Computed values

Fe3Ga2(PO4)4 (space group P-1) | r²SCAN+U | density ρ 3.85 g/cc | decomposition energy ΔEd (compound minus competing phases) 25 meV per atom
SrH2Cl4 (space group Fdd2, #43) | Boltzmann equation in r²SCAN | mean phonon Γ/ω at 300 K (r2SCAN BTE) 39.64 %
MgBeTe2 (space group I-42d, #122) | r²SCAN+rVV10 | density ρ 4.37 g/cc | decomposition energy ΔEd (compound minus competing phases) 38 meV per atom | E_coh 3.38 eV atom⁻¹
TiGe2O6 (space group C2/c) | r²SCANh (remark: without LO-TO splitting) | highest optical phonon frequency at Γ 1004 cm⁻¹